First-principles data

With HSE06, we obtain for a wurtzite aluminum arsenide(10-10) slab (P63mc) (3.4 Å slab) a calculated lowest direct bandgap of 3.343 eV. As measured, bulk AlAs (F-43m) has a smallest direct gap of 3.1 eV (0 K, at zone centre).